DFT results

## Au6PdCr (#123)
r²SCAN results
mean Bader charge (Cr): 1.04 e
mean Bader charge (Pd): 0.06 e
mean Bader charge (Au): -0.18 e

## ZnPd8La3 (#160)
r²SCAN results
mean Bader charge (La): 1.50 e
mean Bader charge (Pd): -0.57 e
mean Bader charge (Zn): 0.08 e

## Tl2NpTa3O12 (R-3m)
r²SCAN results
mean Bader charge (Tl): 0.87 e
mean Bader charge (Np): 2.99 e
mean Bader charge (Ta): 3.07 e
mean Bader charge (O): -1.16 e

## SrCa4Zn2 (P21/m)
r²SCAN results
mean Bader charge (Sr): 1.17 e
mean Bader charge (Ca): 1.03 e
mean Bader charge (Zn): -2.65 e